## single germanium vacancy near the boundary between SiO₂ and (001) Si₀.₅Ge₀.₅ pseudomorphically strained to silicon, 3.3 Å from interface 2 on the Si₀.₅Ge₀.₅ side, at a site with 2 Ge and 2 Si nearest neighbours
TASK results
remark: one site in one model; one charge is only metastable; a nearby site is lower; a lower state of another sort isn't counted; includes a wider rearrangement of the stack; its rebonding leaves an atom further out short of a bond; not converged with the cell's size; the same calculation in HSE06 missed its lab check
-1/-2 CTL relative to the Si₀.₅Ge₀.₅ VBM: 1.30 eV